Within HSE06 on r2SCAN geometries, an O atom (bonded to 3 In and 1 Ga; 3.02 Å from the defect) at an O vacancy (charge +2; the missing O was bonded to 1 In, 1 Ga and 1 Zn; nearest metals Zn at 2.0 Å, In at 2.3 Å, Ga at 2.5 Å, Zn at 3.1 Å and In at 3.3 Å) in amorphous InGaZnO₄ generated with a cooling rate of 270 K/ps (remark: such values missed their lab check; a learned potential made the glass) is found to have a ¹⁷O quadrupolar coupling constant C_Q of 2.58 MHz.